formula  method  surface energy [J/m²]
(111) CsCl-type YPd surface  PBE  1.13